Simulation summary

Formula & Symmetry & Functional & Result \\
\hline
BaMnBr$_5$ & C2/c, No. 15 & r2SCAN+U+rVV10 & shortest Mn–Br bond length 2.45 Å; shortest Ba–Br bond length 3.31 Å \\
Pd12Pt5Ag & C2/m & DFT (r2SCAN) & minimum Pd–Pd interatomic distance 2.74 Å; shortest Pd–Pt bond length 2.75 Å; minimum Pt–Pt interatomic distance 2.75 Å; shortest Pd–Ag bond length 2.78 Å \\
K$_2$CeNpN$_4$ & P2/m, No. 10 & DFT (r2SCAN) & shortest Np–N bond length 2.06 Å; shortest Ce–N bond length 2.33 Å; shortest K–N bond length 2.87 Å \\
C$_5$H$_9$NO$_2$PbS & P2$_1$, No. 4 & r2SCAN+rVV10 & shortest N–H bond length 1.03 Å; shortest H–C bond length 1.09 Å; shortest C–O bond length 1.24 Å; minimum C–C interatomic distance 1.52 Å; shortest C–S bond length 1.86 Å; shortest N–Pb bond length 2.47 Å \\
AuIrS$_4$ & P2/m, No. 10 & DFT (r2SCAN) & minimum S–S interatomic distance 2.12 Å; shortest Ir–S bond length 2.37 Å; shortest Au–S bond length 2.39 Å \\
La$_3$Y & R$\bar{3}$m, No. 166 & DFT (r2SCAN) & shortest La–Y bond length 3.70 Å; minimum La–La interatomic distance 3.77 Å \\
K5SnAs3 & P21/c & r2SCAN+rVV10 & shortest Sn–As bond length 2.63 Å; shortest K–As bond length 3.28 Å \\
YAgZn17 & R3m & DFT (r2SCAN) & minimum Zn–Zn interatomic distance 2.53 Å; shortest Ag–Zn bond length 2.72 Å; shortest Y–Zn bond length 3.11 Å \\